Calculated properties

Ga-site Be (Be_Ga) in IGZO (ZnInGaO₄) (R3m, no. 160) was studied in HSE06 (remark: not checked against measurements), where its lowest stable charge equals -1 e.

Within r2SCAN+rVV10 with HSE06 band edges, Li on Mo's site in 2H-MoS2 (P63/mmc) (remark: a charge may not be stable; a lower state may be missing; a further charge may be stable) is found to have a lowest stable charge of -3 e.

Within HSE06, Si-site Mo (Mo_Si) in 4H-carborundum (P6₃mc, no. 186) (substitutional site 2a, coordination number 4 with C ligands, mean bond length at the site 1.88 Å) (remark: a charge may not be stable) is found to have a lowest stable charge of -1 e.

Al-site Cr (Cr_Al) in CuAu-ordered GaAlAs₂ (alloy with ordered site occupancies) was studied in r2SCAN with HSE06 band edges (remark: a charge may not be stable; this method missed its lab check), where its lowest stable charge equals -2 e.